DFT results

Calculations on La6AuAl2 (space group P-62m) with r²SCAN yield an electrons per atom (filled shells, La 5d) of 2.3, a band centre from the Fermi level (filled shells, La 5d) of -1.21 eV, an electrons per atom (filled shells, La 4f) of 0.1, a band centre from the Fermi level (filled shells, La 4f) of -0.86 eV, an electrons per atom (filled shells, Au 5d) of 9.4 and a band centre from the Fermi level (filled shells, Au 5d) of -5.07 eV.

With r²SCAN, we obtain for Sn2Au2Sr3 (space group C2/m) a shear modulus of 21.1 GPa, a Young's modulus of 54.3 GPa, a Poisson ratio of 0.29, a density of 6.88 g/cm³, a hydrostatic bulk modulus of 41.6 GPa and a universal anisotropy index of 0.37.

Calculations on CuZnAl (space group Imm2) with r²SCAN yield a permittivity at 633 nm (ε1) of -20 and a permittivity at 633 nm (ε2) of 24.

With r²SCAN, we obtain for Al3V2Ti3 (space group Immm) a resistivity times mean free path along worst axis of 75.5 ×10⁻¹⁶ Ω m².

With r2SCAN+rVV10 shifted to the HSE06 gap, we obtain for Cs3Sm2BiTe6 (space group C2/m) (remark: 4f levels left out) a calculated onset above band gap of 0.33 eV, an onset of direct absorption at 10 per μm of 2.87 eV, a direct absorption at 589 nm of 0.00 per μm and an efficiency of an ideal solar cell 0.5 μm thick by direct absorption of 6.0 %.

Calculations on AgAtCl2 (space group C2/m) with r2SCAN+rVV10 yield an energy of formation of -0.47 eV per atom.

With r²SCAN, we obtain for CsCl-type AgLi an elastic constant (C11) of 50.4 GPa, an elastic constant (C12) of 44.7 GPa and an elastic constant (C44) of 31.4 GPa.

Calculations on MnNi5Te (space group P4/mmm) with r²SCAN yield a mean Bader basin volume (Mn) of 10.2 Å³, a mean Bader basin volume (Ni) of 12.1 Å³ and a mean Bader basin volume (Te) of 21.9 Å³.

Calculations on ZrCs3F7 (space group Cm) with r²SCAN yield an electrons per atom (filled shells, Cs 5p) of 5.9, a band centre from the valence band top (filled shells, Cs 5p) of -5.31 eV, an electrons per atom (filled shells, Zr 4d) of 1.5, a band centre from the valence band top (filled shells, Zr 4d) of -2.78 eV, an electrons per atom (filled shells, F 2p) of 5.7 and a band centre from the valence band top (filled shells, F 2p) of -1.71 eV.

Calculations on TcSr2LiN4 (space group P21/m) with r²SCAN yield a bulk over shear modulus of 1.83, a longitudinal sound speed of 5.47 km/s, a transverse sound speed of 3.08 km/s, a mean sound speed of 3.42 km/s, a Debye temperature of 416 K and a minimum lattice thermal conductivity of 1.1 W/(m K).

Calculations on GaTaZr (space group Fmmm) with r²SCAN yield a states at the Fermi level per eV per atom of its element (Zr 4d) of 0.41, a states at the Fermi level per eV per atom of its element (Ta 5d) of 0.59, a states at the Fermi level per eV per atom of its element (Ga 4s) of 0.005 and a states at the Fermi level per eV per atom of its element (Ga 4p) of 0.14.

With r2SCAN+rVV10, we obtain for NbNaTe2 (space group P63/mmc) a volume of 25.1 Å³ per atom.

With r2SCAN + spin-orbit coupling, we obtain for Bi2GeSe4 (space group R-3m) a valence spin splitting of 0.00 meV, a valence spin splitting coefficient α of 0.00 eV Å, a conduction spin splitting of 0.00 meV and a conduction spin splitting coefficient α of 0.00 eV Å.

With r²SCAN, we obtain for PdCu2Rb3Cl9 (space group P-3m1) a calculated band gap of 0.00 eV.

Calculations on Rh5Y4La (space group P4/mmm) with r²SCAN yield a resistivity times mean free path along worst axis of 18.7 ×10⁻¹⁶ Ω m².

With r²SCAN, we obtain for Am2ON (space group R-3m) an interband ε2 (0.5 eV) of 21, an interband ε2 (0.75 eV) of 8.9, an interband ε2 (1 eV) of 6.4, an interband ε2 (1.25 eV) of 5.7, an interband ε2 (1.5 eV) of 8.4 and an interband ε2 (2 eV) of 5.9.

With r2SCAN+rVV10, we obtain for YTb3K4S8 (space group R-3m) an electron density of states mass of 1.4 m_e, an effective density of conduction states at 300 K of 3.9e+19 per cm³, a distance to the next conduction band of 0.00 eV, a hole mass of 0.86 m_e, a hole density of states mass of 1.7 m_e and an effective density of valence states at 300 K of 5.4e+19 per cm³.

Calculations on TbPdIn (space group P-62m) with r²SCAN yield an electrons per atom (filled shells, Tb 5d) of 2.0, a band centre from the Fermi level (filled shells, Tb 5d) of -2.27 eV, an electrons per atom (filled shells, Pd 4d) of 9.3, a band centre from the Fermi level (filled shells, Pd 4d) of -3.33 eV, an electrons per atom (filled shells, In 5s) of 1.1 and a band centre from the Fermi level (filled shells, In 5s) of -5.79 eV.

Calculations on PuSrKBr6 (space group P-31c) with r2SCAN+rVV10 yield a magnetisation of 0.17 T.

With r²SCAN, we obtain for Pd4Ti3 (space group R-3) a plasma frequency of 2.47 eV, a rms Fermi velocity of 2.18 ×10⁵ m/s, a resistivity times mean free path of 18.8 ×10⁻¹⁶ Ω m², a lowest plasma frequency of 2.18 eV, a highest plasma frequency of 2.97 eV and a resistivity times mean free path along best axis of 13.8 ×10⁻¹⁶ Ω m².

Calculations on GdFrSe4 (space group P4/nbm) with r2SCAN+rVV10 yield an electrons per atom (filled shells, Gd 5d) of 1.9, an electrons per atom (filled shells, Gd 4f) of 7.1, a band centre from the valence band top (filled shells, Gd 4f) of -5.29 eV, an electrons per atom (filled shells, Se 4p) of 4.5 and a band centre from the valence band top (filled shells, Se 4p) of -3.04 eV.

Calculations on Ag2Pd9Y (space group P4/mmm) with r²SCAN yield a permittivity at 633 nm (ε1) of -8.3 and a permittivity at 633 nm (ε2) of 17.

Calculations on SrCuGaSi2 (space group I-4m2) with r²SCAN yield an energy of formation of -0.34 eV per atom.

With HSE06, we obtain for Re2Pm5O12 (space group C2/m) (remark: 4f levels left out) a calculated band gap of 1.17 eV.